1. In₄Al₂P₃Sb₃ [P3m1, No. 156], ε_[0001] = +2.25%, uniaxial: r2SCAN energy relative to the unstrained cell 4.623 meV/atom, uniaxial stress, positive in tension 2.257 GPa
2. PbSn₂SSe₂ [P3̄m1, No. 164], -3.6% (112̄0) biaxial strain: PBEsol energy relative to the unstrained cell 24.84 meV/atom, mean in-plane stress, positive in tension -4.381 GPa
3. ordered Mg₀.₅Cd₀.₅Se [R3m, No. 160], -1% (101̄0) biaxial strain: RPBE energy relative to the unstrained cell 1.209 meV/atom, mean in-plane stress, positive in tension -0.658 GPa
4. Co₃Ni₂Si₁₀ [C2/m, No. 12], +1.2% (001) biaxial strain: MACE-MPA-0 (machine-learned potential) energy relative to the unstrained cell 2.716 meV/atom, mean in-plane stress, positive in tension 2.732 GPa
5. Zr₂CN [P4/mmm, No. 123], +3% (100) biaxial strain: PET-MAD-S 1.6 (machine-learned potential) energy relative to the unstrained cell 31.43 meV/atom, mean in-plane stress, positive in tension 12.91 GPa
6. InGa₂AlO₆ [Cm, No. 8], -1.6% (001) biaxial strain: SevenNet-l3i5 (machine-learned potential) energy relative to the unstrained cell 4.088 meV/atom, mean in-plane stress, positive in tension -3.381 GPa
7. ordered MoSe₁.₅Te₀.₅ [P3m1, No. 156], -0.75% (0001) biaxial strain: PET-OMat-S+D3(BJ) (machine-learned potential) energy relative to the unstrained cell 1.465 meV/atom, mean in-plane stress, positive in tension -1.528 GPa
8. SnSi2Ge3 [Imm2], +1% uniaxial strain along [001]: r2SCAN energy relative to the unstrained cell 0.683 meV/atom, uniaxial stress, positive in tension 1.023 GPa
9. Au₂InSnSb₂ [R3m, No. 160], uniaxial strain ∥ [0001]: +1.5%, transverse dimensions constant: PET-OMAD-S (machine-learned potential) energy relative to the unstrained cell 1.578 meV/atom, uniaxial stress, positive in tension 0.943 GPa
10. Ba2TiSnO6 [P4/mmm], +2.4% uniaxial strain along [001], other dimensions held: PBE energy relative to the unstrained cell 5.495 meV/atom, uniaxial stress, positive in tension 5.478 GPa
11. VFe3N [P4/mmm], -0.5% biaxial strain in the (110) plane: LDA (remark: doubtful) energy relative to the unstrained cell 0.931 meV/atom, mean in-plane stress, positive in tension -2.919 GPa
12. rock-salt SnP [Fm-3m], -4.5% uniaxial strain along [001], other dimensions held: MACE-MPA-0 (machine-learned potential) energy relative to the unstrained cell 29.25 meV/atom, uniaxial stress, positive in tension -10.68 GPa
13. CuAu-ordered Al₀.₅Ga₀.₅As, ε_[100] = +0.5%, uniaxial: PET-OMAD-S+D3(BJ) (machine-learned potential) energy relative to the unstrained cell 0.174 meV/atom, uniaxial stress, positive in tension 0.498 GPa
14. MgZn4S4Se [R3m], +1.5% biaxial strain in the (10-10) plane, other dimensions held: MACE-MPA-0 (machine-learned potential) energy relative to the unstrained cell 4.343 meV/atom, mean in-plane stress, positive in tension 2.081 GPa
15. alpha-LiAlO₂ [R3̄m, No. 166], -2.4% (0001) biaxial strain: PBEsol energy relative to the unstrained cell 15.77 meV/atom, mean in-plane stress, positive in tension -13.15 GPa
16. cubic KTaO₃, -2% (001) biaxial strain: SevenNet-l3i5 (machine-learned potential) energy relative to the unstrained cell 15.85 meV/atom, mean in-plane stress, positive in tension -10.12 GPa
17. ordered In₀.₇₅Ga₀.₂₅Se [I422, No. 97], +2.4% (110) biaxial strain: PET-MAD-S 1.6 (machine-learned potential) energy relative to the unstrained cell 5.620 meV/atom, mean in-plane stress, positive in tension 1.336 GPa
18. defect chalcopyrite ZnIn₂Se₄, +1.5% (001) biaxial strain: PBEsol energy relative to the unstrained cell 1.790 meV/atom, mean in-plane stress, positive in tension 0.705 GPa
19. ZrPbS [P4/nmm, No. 129], under biaxial strain of -4.5% in the (001) plane, other dimensions fixed: PET-OMAD-S (machine-learned potential) energy relative to the unstrained cell 79.78 meV/atom, mean in-plane stress, positive in tension -15.10 GPa
20. Te [Pm-3m], -2% biaxial strain in the (001) plane: PET-MAD-S 1.6 (machine-learned potential) energy relative to the unstrained cell 8.888 meV/atom, mean in-plane stress, positive in tension -2.319 GPa
21. cuprite Cu₂O, ε_[111] = +3%, uniaxial: PBEsol energy relative to the unstrained cell 0.425 meV/atom, uniaxial stress, positive in tension 0.329 GPa
22. 3C-SiC, +1.5% (001) biaxial strain: EDIP (force field) energy relative to the unstrained cell 6.116 meV/atom, mean in-plane stress, positive in tension 6.132 GPa
23. ordered Hf₀.₂₅Ti₀.₇₅O₂ [C222, No. 21], -2% (001) biaxial strain: PET-OMat-S (machine-learned potential) energy relative to the unstrained cell 6.323 meV/atom, mean in-plane stress, positive in tension -4.127 GPa
24. ordered Mg₀.₅Zn₀.₅O [P4mm, No. 99], ε_[001] = -1.5%, uniaxial: PBEsol energy relative to the unstrained cell 1.462 meV/atom, uniaxial stress, positive in tension -3.254 GPa